Simulation summary

Mg5Pt2Ga5 (space group C2/m) by DFT (r2SCAN) -> N(EF) 0.27 per eV per atom
Ba2Ir2Sn (space group C2/c) by DFT (r2SCAN) -> N(EF) 0.21 per eV per atom
Rh3Al (space group P63/mmc) by DFT (r2SCAN) -> N(EF) 0.70 per eV per atom
Pd3Cu2Si (space group Cmmm) by DFT (r2SCAN) -> N(EF) 0.31 per eV per atom
MgPd5Te (space group P4/mmm) by DFT (r2SCAN) -> N(EF) 0.31 per eV per atom
VCrNiIr (space group Pmmm) by DFT (r2SCAN) -> N(EF) 0.79 per eV per atom
Sc5Rh4Ga (space group P4/mmm) by DFT (r2SCAN) -> N(EF) 0.32 per eV per atom
Ca2MgGaN (space group P4/mmm) by DFT (r2SCAN) -> N(EF) 0.56 per eV per atom
HfMn3Rh4 (space group Im-3m) by DFT (r2SCAN) -> N(EF) 0.49 per eV per atom
BaMg11Au (space group C2/m) by DFT (r2SCAN) -> N(EF) 0.45 per eV per atom
Mg5Si3 (space group I4/mcm) by DFT (r2SCAN) -> N(EF) 0.30 per eV per atom
Y5Ag2Si2 (space group Cmce) by DFT (r2SCAN) -> N(EF) 0.72 per eV per atom
TiPd2In2 (space group Pmmn) by DFT (r2SCAN) -> N(EF) 0.47 per eV per atom
ordered LaIr2Sn1.5Ge0.5 (space group P-4m2) by DFT (r2SCAN) -> N(EF) 0.54 per eV per atom
Sc4NiGe3 (space group Pmm2) by DFT (r2SCAN) -> N(EF) 0.69 per eV per atom
HfCr2CP (space group Cmcm) by DFT (r2SCAN) -> N(EF) 0.42 per eV per atom